amorphous SiO2, one NH3 molecule, at one cell's lowest site, centred 2.28 Å from the nearest atom of the undisturbed glass, closest contact N to Si 2.03 Å, at rest by r2SCAN+rVV10 (remark: a learned potential made the glass) => QTAIM charge of the molecule 0.06 e, longest intramolecular bond length 1.023 Å, maximum displacement magnitude among the glass matrix atoms 0.27 Å, glass strain energy 1.12 eV